TaOI2, Vac_Ta[0] in a sheet, 32-site supercell; HISS (remark: doubtful); valence band maximum below the vacuum level 5.58 eV
Co2Fe3Mn2 (C2/m), (110) facet, 11.4-Å-thick slab; DFT-r2SCAN; surface energy σ 2.42 J/m^2
B2 InPd, Ca_Pd, 1 of 16 replaced; TM; D(E) averaged from about 0.4 eV below to about 0.4 eV above EF 0.373 states/eV per atom
Co2LaBaO5 (P4/mmm); r2SCAN+rVV10; mean atomic volume 13.0 Å³ per atom
MoVF6 (P4/mmm); DFT-r2SCAN (remark: doubtful: two programs disagree under PBEsol); lattice parameter a 5.631 angstrom; unit-cell parameter c 3.991 angstrom; mean nearest-neighbour distance 1.979 angstrom; mean bond length at the V site for 6-fold coordination 1.978 angstrom
CdLi2Ge (Fm-3m); DFT-r2SCAN; formation energy per atom -0.27 eV/atom
ThNa2K2O4 (C2/m), (001) facet, 14.2-Å-thick slab; DFT-PBEsol; valence band maximum below the vacuum level 2.69 eV
GaSrSi (P-6m2), (11-20) facet, 22.9-Å-thick slab; HSE12s; WF 3.75 eV
Al2Fe2La2C (C2/m), (010) facet, 10.5-Å-thick slab; DFT-PBEsol; D(E) averaged from about 0.2 eV below to about 0.2 eV above EF 0.867 states/eV per atom
CuNa2F4 (P21/c), (010) facet, 4.6-Å-thick slab; DFT-r2SCAN; largest local magnetic moment (spin contribution) 0.735 Bohr magnetons
MoW7Nb2Ta2 (P3m1); r2SCAN+SOC; D(E) averaged from about 0.4 eV below to about 0.4 eV above EF 0.464 states/eV per atom
Mo6WNb (P4/mmm), Mo_Nb[0], 32-site supercell; HSEsol; D(E) averaged from about 0.4 eV below to about 0.4 eV above EF 0.396 states/eV per atom
Ag2Cu3 (P4/nmm); PET-OMAD-S (machine-learned potential); B0 134 GPa
CoTiSi4 (R-3m); DFT-PBEsol; D(E) averaged from about 0.2 eV below to about 0.2 eV above EF 0.315 states/eV per atom; Voigt–Reuss–Hill shear modulus 79.78 GPa; Young's modulus (Voigt–Reuss–Hill average) 203.2 GPa; C11 224.9 GPa; C12 129.6 GPa; C13 77.59 GPa
TiAsS4 (P2/m), two-dimensional structure, number of layers: 1; HSE06+D3(BJ); D(E) averaged from about 0.2 eV below to about 0.2 eV above EF 0.217 states/eV per atom
Ra2TlTaO6 (Fm-3m), Zn substituting for Tl, 1 in 4; r2SCAN+D3(BJ)-ATM; net spin magnetic moment per cell 1 Bohr magnetons; largest local magnetic moment (spin contribution) 0.103 Bohr magnetons
Cu2Zr2GeSiP2 (P-4m2), P_Cu[0] (site 2 of 2), 32-atom cell, μi = μi(pure element); DFT-PBEsol; E_form 2.71 eV
scheelite-type calcium molybdate; DFT-r2SCAN; B0 85 GPa [measured: bulk modulus = 80 GPa]
Ag3PTe4 (Pmn21); DFT-HSE06; mean atomic volume 30.7 Å³ per atom
Ni6LaSi4 (P-6m2), Ga_Si (9-fold site), 1 of 12 replaced; DFT (LDA) (remark: doubtful: it includes the strain energy of another functional's geometry); substitutional energy 0.84 eV
Li4CuNCl2 (Immm), (100) surface, 3.6 Å film; r2SCAN+D3(BJ); surface energy σ 0.89 J/m^2
Sn4Rh (I41/acd), (001) facet, 11.6-Å-thick slab; vdW-DF3-opt2 (remark: doubtful: it includes the strain energy of another functional's geometry); surface energy σ 0.69 J/m^2
SnGeSeTe (Cc), (010) facet, 4.2-Å-thick slab; HISS; calculated E_gap 1.41 eV
ZnSn3O4 (Amm2); r2SCAN+D3(BJ); calculated E_gap 0.95 eV